[r2SCAN meta-GGA] TiTaNbW [No. 216]: relative change in magnetic moment per unit volumetric strain, (dM/M)/(dV/V) = 2.83, bulk modulus −V(∂P/∂V) = 193 GPa
[r2SCAN meta-GGA] Zr5Mn [P4/mmm]: magnetic moment = 0.56 μ_B/atom
[HSE06 hybrid DFT] Cs4PuO5 [I4]: theoretical band gap = 3.11 eV
[r2SCAN meta-GGA] PuAgGa [No. 187]: magnetisation μ_0M = 1.03 T, spin polarization ratio at the Fermi level = 46 %
[r2SCAN meta-GGA] NaLi2PS4 [No. 121]: electron effective mass m_n* (density of states) = 0.63 m₀, conduction band effective density of states N_c at 300 K = 1.3e+19 cm^-3, energy offset of the second conduction band from the first = 1.54 eV, hole eff. mass = 2.4 m₀, m_dh* = 2.9 m₀, effective valence band density of states (300 K) = 1.3e+20 cm^-3
[r2SCAN meta-GGA] Zr5Sn3B [No. 193]: compression modulus = 116 GPa
[r2SCAN meta-GGA] Mg2AgAl3 [No. 194]: V_zz at the Mg nucleus = -0.19 ×10²¹ V/m², EFG asymmetry parameter η at the Mg site = 0.00, magnitude of C_Q(Mg) = 0.901 MHz, highest Mg NQR frequency = 0.270 MHz, V_zz at the Ag nucleus = -4.52 ×10²¹ V/m², EFG asymmetry parameter η at the Ag site = 0.00
[r2SCAN+rVV10] Cs2AgSe6 [No. 2]: NN Se–Se separation = 2.36 Å, minimum Ag–Se interatomic distance = 2.59 Å, minimum Cs–Se interatomic distance = 3.59 Å